[DFT (r2SCAN)] V6Al2Sn [C2/m, monoclinic]: DOS(EF) (with SOC) = 0.68 per eV per atom
[DFT (r2SCAN)] ScPd2In2 [R-3m, rhombohedral]: interband ε2 at 0.5 eV = 21, interband ε2 at 0.75 eV = 32, interband ε2 at 1 eV = 37, interband ε2 at 1.25 eV = 41, interband ε2 at 1.5 eV = 26, interband ε2 at 2 eV = 19